Calculations on the P_i defect in ordered Hf0.5Zr0.5O2 (space group P21, monoclinic) (chemically ordered alloy) with DFT-r2SCAN (remark: the guest may have taken a host atom's site; this charge state isn't settled) yield a nearest-neighbor P-Hf distance (charge state -5) of 2.40 Å. With DD-RSH-CAM, we obtain for the P_O defect in monoclinic HfO2 (space group P21/c, monoclinic) (Wyckoff position 4e, coordinated by 3 Hf and 1 O at an average distance of 2.19 Å) a nearest-neighbor P-Hf distance (charge state -3) of 2.38 Å and a Δr(P) from the lattice site, q = -3 of 1.29 Å.